| Crystal | Space group | Functional | ε_2^inter(0.5 eV) | ε_2^inter(0.75 eV) | ε_2^inter(1 eV) | ε_2^inter(1.25 eV) | ε_2^inter(1.5 eV) | ε_2^inter(2 eV) |
|---|---|---|---|---|---|---|---|---|
| La2AuSb | Cmcm | r2SCAN+rVV10 | 38 | 26 | 16 | 12 | 10 | 12 |